Computed values

formula, functional, remark, ideal work of separation (W_sep) [J m-2]
"Au(111) deposited on SrSb2O6(10-11), coincidence cell 4", r²SCAN+rVV10, this method failed a lab check: work of separation, 0.741